First-principles data

Formula  Symmetry  System  Method  Remark  Substitution energy [eV]
Ni3InSnSe2  R-3m  Te substituting for Se, 1 in 8  optPBE-vdW  -  0.73
KLiSO4  P63  Cl substituting for O (2-fold site), 1 in 24  hybrid DFT (HSE06)  -  3.21
cubic Laves phase NbCr$_{2}$  -  scandium-on-niobium substitution (ScNb), site fraction 1/8  DFT (r2SCAN)  -  0.16
ordered Ga$_{2.5}$Al$_{0.5}$N$_{2}$P  R3  iron-on-gallium substitution (FeGa) (next to 4 N), site fraction 1/10  DFT (PBEsol)  -  2.00
K$_{8}$Na$_{3}$Tl$_{13}$  R$\bar{3}$m  strontium-on-potassium substitution (SrK) (12-fold site), site fraction 1/8  PET-OMat-S (machine-learned potential)  -  -0.23
Ca$_{2}$MgCu$_{4}$Si$_{3}$  C222  yttrium-on-calcium substitution (YCa), site fraction 1/6  r2SCAN+SOC  doubtful: it includes the strain energy of another functional's geometry  -0.88
Ba$_{2}$AgAuSb$_{2}$  P$\bar{6}$m2  germanium-on-antimony substitution (GeSb) (next to 3 Ag), site fraction 1/8  DFT (r2SCAN)  -  1.44
GaAl$_{2}$Sb$_{3}$  P2  zinc-on-gallium substitution (ZnGa), site fraction 1/4  PET-OMAD-S (machine-learned potential)  -  0.47
MnFeSn$_{4}$  I422  cadmium-on-manganese substitution (CdMn), site fraction 1/4  PET-OMat-S (machine-learned potential)  -  1.14
TiNb$_{3}$CN$_{3}$  Pm$\bar{3}$m  phosphorus-on-carbon substitution (PC), site fraction 1/4  r2SCAN+SOC  doubtful: it includes the strain energy of another functional's geometry  2.13
Sr$_{3}$Ga$_{2}$Al$_{2}$  C2/m  thallium-on-aluminum substitution (TlAl), site fraction 1/8  DFT (PBEsol)  -  -0.09
LaPtPdIn  P-6m2  Ag substituting for Pt, 1 in 8  SevenNet-0 (machine-learned potential)  -  1.11
RuSn$_{2}$  I4/mcm  strontium-on-ruthenium substitution (SrRu), site fraction 1/8  DFT (r2SCAN)  -  0.94
NiAl$_{2}$O$_{4}$  Fd$\bar{3}$m  tin-on-aluminum substitution (SnAl), site fraction 1/16  optB88-vdW  doubtful: it includes the strain energy of another functional's geometry  5.66
Ca$_{6}$Sn$_{2}$NF  I4/mmm  arsenic-on-tin substitution (AsSn), site fraction 1/6  DFT (PBEsol)  -  0.10
MgLa$_{3}$Bi$_{5}$  P6$_{3}$/mcm  lead-on-bismuth substitution (PbBi) (8-fold site), site fraction 1/20  DFT-LDA  doubtful: it includes the strain energy of another functional's geometry  0.46
BaLaCuS$_{2}$Se  Cmcm  chlorine-on-selenium substitution (ClSe), site fraction 1/6  MS1  doubtful: it includes the strain energy of another functional's geometry  0.48
Hf$_{8}$C$_{4}$N  R$\bar{3}$m  bismuth-on-hafnium substitution (BiHf) (3-fold site), site fraction 1/16  DFT (PBEsol)  -  4.01
In3GaSb4  C2  Se substituting for Sb (site 1 of 2), 1 in 12  PET-OMat-S (machine-learned potential)  -  -0.43
A15 Nb$_{3}$Si  -  magnesium-on-niobium substitution (MgNb), site fraction 1/24  DFT (PBEsol)  -  0.97
β-Ta$_{2}$N  -  ruthenium-on-tantalum substitution (RuTa), site fraction 1/18  r2SCAN+SOC  -  2.12
Zr$_{10}$IrSb$_{5}$  C2  tantalum-on-zirconium substitution (TaZr) (site 4 of 6), site fraction 1/20  PET-MAD-S 1.6 (machine-learned potential)  -  1.30
HfTiTe4  P-3m1  I substituting for Te (site 2 of 4), 1 in 24  r2SCAN+D3(BJ)  -  -0.41
cubic CdSe  F$\bar{4}$3m  ruthenium-on-cadmium substitution (RuCd), site fraction 1/16  hybrid DFT (HSE06)  doubtful: it includes the strain energy of another functional's geometry  3.04